Computed values

Formula  Space group  Case  Method  Calculated energy band gap [eV]
SrCu2AsSb  P4/nmm  (100) surface, 4.4 Å film  HSEsol  0.00
Ti4CoBi2  I4/mcm  (101) surface, 8.7 Å film  HSE06  0.00
Ba3SrSeTe3  Amm2, No. 38  -  HSE06  2.37
In2Ga3PSb4  R3m, No. 160  -  HSE06  0.00
CsK2Br3  I4/mmm  -  r2SCAN+D4  4.90
Zr2Sn  Pnma  (100) surface, 11.8 Å film  r²SCAN  0.00
Pb4SSe3  P21/m, No. 11  -  PBEsol  0.16
Ba2PdGa2  -  (001) film, about 11 Å thick (on the ordered crystal's own axes), with In for the outermost Ga  MVS  0.00
BaCaCo5Ge4  Cm, No. 8  -  PBEsol+DMFT  0.00
RhSbS3  P21/m, No. 11  sheet, layer count 1  mTASK  0.62
Cs2ThI6  P-3m1, No. 164  (10-10) surface plane, thickness t = 7.2 Å  HSE06  4.16
Pd6Sn2Si  P-62m, No. 189  (10-10) surface plane, thickness t = 12.0 Å  HSE06  0.00